Crystal	Space group	Case	Method	Result
monoclinic YInBr6	C2	-	r2SCAN+rVV10	nearest-neighbour In–Br distance 2.69 Å; nearest-neighbour Y–Br distance 2.80 Å
tetragonal Ag2CdGeS4	I-42m	(101) surface plane, terminated by a half layer of Cd, with S beneath, from the bulk band edges	r²SCAN	ionization potential 5.67 eV